Calculated properties

Calculations on indium replacing magnesium in LiNbO3-type magnesium metatitanate (site fraction 1/8) with MVS yield a M_tot per cell of 0.999 Bohr magnetons and a largest on-site spin moment of 0.151 Bohr magnetons.

With HSE06, we obtain for the (100) facet of SrRh2Zn2 (I4/mmm) (slab thickness = 8.5 Å) a density of states within about 0.2 eV of the Fermi energy of 0.384 states/eV per atom.

Calculations on the (010) surface of PbBiO2F (P21/m) (7.7 Å film) with HISS yield an electron affinity χ of 1.58 eV.

With r2SCAN, we obtain for a neutral gallium monovacancy (site 4 of 4) in In2Ga2P3As (P1) (32-atom supercell) a mean outward relaxation of the nearest neighbours around the defect of -0.043 Å and a maximum change in position of a host atom of 0.135 Å.

Calculations on germanium replacing aluminum (next to 3 Ag, 5 Al and 5 Cu) in AgCu2Al5 (Cm) (site fraction 1/15) with BEEF-vdW (remark: doubtful: it includes the strain energy of another functional's geometry) yield a ΔE_sub of 0.64 eV.

With PET-MAD-S 1.6 (machine-learned potential), we obtain for Cu2GaBS4 (Ama2) a formation energy from the elements of -0.55 eV per atom.

Calculations on Hf3TiIn (Cmcm) with vdW-DF3-opt2 yield a theoretical VBM–CBM gap of 0.00 eV.

With MS2, we obtain for manganese replacing iron in Be4FeSi (F-43m) (site fraction 1/8) (remark: doubtful: it includes the strain energy of another functional's geometry) a ΔE_sub of 0.58 eV.